DFT results

Crystal & Space group & Case & Functional & Remark & Result \\
\hline
SiCl$_{2}$ adsorbed on silicon (100)-(2×1) terminated with one H per dimer atom & - & non-dissociative adsorption, θ = 0.85 nm⁻² & RPBE-D3//r2SCAN+rVV10 & not checked against measurements; at best metastable, as a reacted form is lower in r2SCAN+rVV10 & E$_{ads}$ (negative for stable adsorption) -0.49 eV \\
amorphous In-Ga-Zn oxide (In:Ga:Zn = 1:2:1) & - & Zn atom (bonded to 4 O; 2.88 Å from the defect) at interstitial H (charge -1; as a hydroxyl; nearest metals Zn at 2.3 Å, Ga at 2.4 Å, Zn at 2.9 Å, In at 2.9 Å and Ga at 3.0 Å) & HSE06 on r2SCAN geometries & such values missed their lab check; a learned potential made the glass; metals trap two of the electrons, and in HSE06 such forms are almost never as stable as charge +1; includes a lasting rearrangement of the glass & ⁶⁷Zn NQCC (C_Q) 25.7 MHz \\
Al/Co-terminated CoAl(110) with one Co atom 0.2 Å below the surface replaced by As & - & optimized geometry has As off its nominal site & rev-vdW-DF2 & - & height of As relative to the top atomic plane of the clean surface 1.57 angstrom; displacement Δr of As from its nominal lattice site 2.28 angstrom; distance between As and the closest Co atom 2.25 angstrom; distance between As and the closest Al atom 2.58 angstrom; Bader net atomic charge Q(As) -0.77 e; maximum host-atom displacement 0.10 angstrom \\
cubic BN & F$\bar{4}$3m & Cu interstitial at the (111) intrinsic stacking fault, charge state +1 & r2SCAN meta-GGA & not checked against measurements & minimum segregation energy over sites in the planar fault, for the side of the polar fault on which the defect has the lower energy, negative if bound to the fault -0.762 eV \\